Simulation summary

PtPd3LaB (No. 191)
functional: r2SCAN
absorption cross section per unit volume of a small sphere in water from 400 to 700 nm: 14 μm²/μm³
absorption cross section per unit volume of a small sphere in water from 700 to 1350 nm: 4.6 μm²/μm³

CuLaSbO (No. 129)
functional: r2SCAN
absorption cross section per unit volume of a small sphere in water from 400 to 700 nm: 5.1 μm²/μm³
absorption cross section per unit volume of a small sphere in water from 700 to 1350 nm: 18 μm²/μm³